{"compound": "F3 Mo2 P3", "space_group": "Cmmm", "system": "under 3 GPa pressure", "method": "DFT-r2SCAN", "length of lattice vector a [angstrom]": 8.541, "unit-cell parameter b [angstrom]": 9.288, "lattice parameter c [angstrom]": 3.970, "crystal density [g/cm3]": 3.604, "mean nearest-neighbor separation [angstrom]": 2.113, "shortest Mo nearest-neighbour distance [angstrom]": 1.997}
{"compound": "Cr1 Hf3 N4", "space_group": "C2/m", "system": "using the Ti₃CrN₄ cell parameters", "method": "DFT-r2SCAN", "DOS within ~0.2 eV of EF [states/eV per atom]": 0.281, "spin polarisation in the vicinity of the Fermi level [%]": -23.94, "max. atomic spin moment ms [μB]": 1.303}